Computed values

| formula | symmetry | method | result |
|---|---|---|---|
| Rb$_2$NaNpBr$_6$ | P2$_1$/c, #14 | r2SCAN+U | minimum neptunium–bromine bond distance d$_{min}$ 2.90 angstrom; minimum sodium–bromine bond distance d$_{min}$ 2.92 angstrom; minimum rubidium–bromine bond distance d$_{min}$ 3.46 angstrom |
| Al2VS4 | C2/m | r2SCAN shifted to the HSE06 gap | static index of refraction (electronic only) 2.49; clamped-ion dielectric permittivity ε(∞) 6.21; real part of the complex refractive index at 589 nm 2.61; optical anisotropy Δn in the long-wavelength limit 0.063; Δn at 589 nm 0.083; Abbe number 17 |
| Ag$_6$Se$_2$ClF | R3, #146 | DFT-r2SCAN | calculated E$_g$ 0.62 eV |
| Sc$_2$PaIO$_8$ | Cmmm, #65 | DFT-r2SCAN | E(VB) − E(VB−1) 1.33 eV |
| YSc$_2$Cu$_4$Ge$_2$Si$_2$ | Immm, #71 | DFT-r2SCAN | shear modulus 83.2 GPa; Young's modulus (Y) 202 GPa; Poisson coefficient 0.22; density 6.05 g cm⁻³; bulk modulus under hydrostatic loading 119 GPa; universal anisotropic index 0.09 |
| Cs$_2$K$_3$CuSb$_2$ | R-3m, #166 | r2SCAN+rVV10 | Cu quadrupolar coupling constant C$_Q$ (absolute value) 50.1 MHz; highest-frequency Cu NQR line 25.0 MHz; Sb-site V$_{zz}$ 2.36 ×10²¹ V/m²; EFG asymmetry (Sb) 0.00; Sb quadrupolar coupling constant C$_Q$ (absolute value) 31.0 MHz; highest-frequency Sb NQR line 9.30 MHz |
| La$_4$RuRh$_2$ | C2/m, #12 | DFT-r2SCAN | intensity reflection coefficient at 450 nm 55 %; intensity reflection coefficient at 550 nm 52 %; intensity reflection coefficient at 633 nm 53 %; intensity reflection coefficient at 650 nm 53 % |
| Cu$_4$AuGe | Imma, #74 | DFT-r2SCAN | Ge-site V$_{zz}$ -9.68 ×10²¹ V/m²; EFG asymmetry (Ge) 0.63; Ge quadrupolar coupling constant C$_Q$ (absolute value) 45.9 MHz; highest-frequency Ge NQR line 7.40 MHz |
| Li$_8$AuIn$_2$ | R-3m, #166 | DFT-r2SCAN | formation enthalpy -0.34 eV per atom |
| Y$_2$Pd$_4$ZnSi$_3$ | P-4m2, #115 | DFT-r2SCAN | Si 3p orbital occupancy per atom 3.0; E$_F$-referenced center of mass of the occupied Si 3p partial DOS -3.37 eV |
| PtSe2 | R-3m | r2SCAN+rVV10 | ab-plane hole mass 1.4 m₀; m$_h$* along c 0.60 m₀ |
| SrGdFe$_4$C$_4$ | P4/mmm, #123 | DFT-r2SCAN | Sr-site V$_{zz}$ -9.21 ×10²¹ V/m²; EFG asymmetry (Sr) 0.04; Sr quadrupolar coupling constant C$_Q$ (absolute value) 67.9 MHz; highest-frequency Sr NQR line 11.3 MHz; Gd-site V$_{zz}$ -15.9 ×10²¹ V/m²; EFG asymmetry (Gd) 0.02 |
| NaBaAg$_2$Te$_4$ | I4mm, #107 | r2SCAN+rVV10 | calculated E$_g$ 0.00 eV |
| C$_{10}$H$_4$O$_2$S$_4$ | P-1, #2 | r2SCAN+rVV10 | C 2p orbital occupancy per atom 2.6; occupied C 2p band center relative to the valence band maximum -5.48 eV; H 1s orbital occupancy per atom 0.7; occupied H 1s band center relative to the valence band maximum -6.16 eV; O 2p orbital occupancy per atom 4.5; occupied O 2p band center relative to the valence band maximum -3.99 eV |
| MgPd5Ag2 | I4/mmm | DFT-r2SCAN | volume-specific absorption cross-section σ$_{abs}$/V of a small sphere in H₂O (400–700 nm) 20 μm²/μm³; volume-specific absorption cross-section σ$_{abs}$/V of a small sphere in H₂O (700–1350 nm) 4.3 μm²/μm³ |
| TiMo | Cmmm, #65 | DFT-r2SCAN | formation enthalpy -0.07 eV per atom |